Q: What does rev-vdW-DF2 give for a bilayer of WSiGeN4 (N-Ge-N-W-N-Si-N from the bottom) on WSi2N4 in AbBcBbA AbBcBbA stacking (sites lettered from the bottom, anions in capitals, strained to a common lattice) (remark: not checked against measurements)?
A: The energy relative to AbBcBbA BcCaCcB stacking is 59.75 meV per unit cell, the interlayer spacing between the facing atomic planes is 3.445 Å and the electrostatic potential step (vacuum above minus below) is 533.3 mV.